Calculated properties

crystal, system, theory, remark, result
a-InGaZnO4 obtained at a quenching rate of 270 K ps⁻¹, "O atom (bonded to 1 In, 1 Ga and 1 Zn; to 1 In, 1 Ga and 2 Zn without the defect; 1.70 Å from the defect) at interstitial H (charge +1; as a hydroxyl; nearest metals Zn at 2.3 Å, In at 2.6 Å, Ga at 2.6 Å, Zn at 2.7 Å and In at 3.0 Å)", HSE06 on r2SCAN geometries, such values missed their lab check; a learned potential made the glass, quadrupole coupling C_Q of ¹⁷O 4.03 MHz
the asymmetric 48.9° grain boundary (1 -4 0)/(-10 -2 7) (Σ51) in CsCl-type ScAl, -, PBEsol + Landauer transport, the same calculation in r2SCAN missed its lab check on pure metals' clean boundaries; a lower structure may exist; may depend on the cell's size, specific resistance 4.07 fΩ m²; mean electron reflection probability (incident from the (1 -4 0) grain) 60.5 %; mean electron reflection probability (incident from the (-10 -2 7) grain) 61.0 %; Landauer conductance per area 0.1492 ×10¹⁵ S/m²
low-cristobalite SiO2(101) (single-silanol coverage: 4.9 nm⁻²), "band of the S-H stretch of SH bonded to Hf (one mode per cell) at the reacting site after the step O-HfCl3* + H2S → O-HfCl2(SH)* + HCl (earlier: HfCl4 binds at O-H and loses Cl as HCl), 1.6 nm² supercell", rev-vdW-DF2, the product may have lower forms, mean length of the stretching bonds 1.356 Å
an isolated pair of neutral Cd and Ba atoms, "lowest electronic state found, spin-unrestricted", scalar-relativistic Hartree-Fock, unlike r2SCAN's, net number of unpaired spins (0.6 Å apart) 2; net number of unpaired spins (0.7 Å apart) 4